Computed values

When Fe substituting for Ge in Cu2Sb-type MnAlGe (P4/nmm) (1 in 8) is calculated with PBEsol+DMFT, the largest long-lived d-shell local moment in the paramagnetic state is 1.996 μ_B and the maximum instantaneous local moment of a d shell is 2.616 μ_B.
When monoclinic ordered CaIrGa0.5Al0.5(001) surface (C2/c) (4.2 Å slab) is calculated with r2SCAN+D3(BJ)+SOC (remark: doubtful), the DOS within ~0.2 eV of EF is 0.387 states/eV per atom.
We ran DFT-PBEsol on triclinic Au3Ge2(100) surface (P-1) (4.9 Å slab) and found that its surface energy σ is 0.67 J/m².
When tetragonal ZrGaAl2 (P4/mmm) is calculated with DFT-r2SCAN, the a is 4.066 angstrom and the c-axis lattice parameter is 4.098 angstrom.
We ran PET-OMAD-S (machine-learned potential) on the (001) surface of CaCu4P2 (P42/mnm) (7.5 Å film) and found that its surface energy σ is 1.18 J/m².
We ran AM05 on a Pb substitutional on Ge (Pb_Ge) in monoclinic GeCu2O4 (C2/c) (on 1 of 4 sublattice sites) (remark: doubtful: it includes the strain energy of another functional's geometry) and found that its energy of substitution is 2.22 eV.
When orthorhombic Co6Ga5Ge(010) surface (Cmmm) (12.1 Å slab) is calculated with DFT-r2SCAN, the DOS within ~0.2 eV of EF is 0.508 states/eV per atom, the spin polarization ratio near the Fermi energy is 10.65 % and the largest single-site spin moment (m_max) is 0.959 μ_B.
We ran optB88-vdW on a Ce substitutional on Ta (Ce_Ta) in hexagonal TaB2 (12.5% Ce doping) and found that its DOS within ~0.4 eV of EF is 0.358 states/eV per atom.
We ran DFT-r2SCAN on a neutral Co vacancy in Ru2RhCoAl4 (R-3m) (32-atom cell) and found that its average outward relaxation of the first-neighbor shell around the defect is 0.022 angstrom and its largest displacement of a host atom is 0.024 angstrom.
We ran PBEsol+DMFT on Ba substituting for Sr in Sr3FeN3 (P63/m) (1 in 12) and found that its largest long-lived d-shell local moment in the paramagnetic state is 2.239 μ_B and its maximum instantaneous local moment of a d shell is 2.609 μ_B.
We ran DFT-r2SCAN on monoclinic Cu2ZrTe3(001) surface (C2/m) (7.1 Å slab) and found that its average nearest-neighbor distance is 2.571 angstrom, its geometric slab thickness excluding atomic radii is 5.452 angstrom and its smallest interatomic separation is 2.535 angstrom.
We ran r2SCAN-L on a Zn substitutional on As (Zn_As) in hexagonal Zr4C2SbAs (P-6m2) (on 1 of 4 sublattice sites) (remark: doubtful: it includes the strain energy of another functional's geometry) and found that its energy of substitution is 2.22 eV.
We ran DFT-HSE06 on a neutral N vacancy (V_N) (next to 1 Ti and 5 Zr) in tetragonal ordered Zr0.75Ti0.25N (I4/mmm) (32-atom supercell, elemental reference states) (remark: doubtful: it includes the strain energy of another functional's geometry) and found that its energy of formation is 3.20 eV.
When a Sc substitutional on Sr (Sc_Sr) in tetragonal SrCu2B2O6 (I4/mcm) (on 1 of 4 sublattice sites) is calculated with DFT-PBEsol (remark: not the ground state), the total magnetization of the cell is 7 μ_B and the largest single-site spin moment (m_max) is 0.588 μ_B.
When a Bi dopant on an Al site in Cu3Al (Pmmn, #59) (1/8 substitution) is calculated with DFT-r2SCAN, the a is 4.227 angstrom, the lattice parameter b is 5.223 angstrom, the c-axis lattice parameter is 4.526 angstrom, the ⟨d⟩ from the doped site to its 12 NNs is 2.720 angstrom and the lattice volume change on a per-atom basis is 3.680 %.
When a Cd substitutional on Zn (Cd_Zn) (site 1 of 4) in orthorhombic Zn6SeTe5 (Pmm2) (on 1 of 12 sublattice sites) is calculated with DFT-HSE06, the computed width of the largest electronic gap close to EF is 1.899 eV and the computed E_gap (HOMO-LUMO) is 1.899 eV.